Calculated properties

Calculations on Ba2CaP2 (Ibam, No. 72) with the RPA on formation and cohesion (on r2SCAN's orbitals) yield a formation energy in the random phase approximation of -1.22 eV per atom and a cohesive energy E_coh from ACFDT-RPA of 3.59 eV per atom.